crystal  space group  system  functional  remark  result
Ni10Ag2ZnSb3  Pmm2, No. 25  far configuration  BEEF-vdW  doubtful: it includes the strain energy of another functional's geometry  interaction energy of the pair (negative for attraction) -0.584 eV
SrS2O6  -  Cl substituting for S in a sheet, 7.14% Cl  WC  -  electron affinity 4.77 eV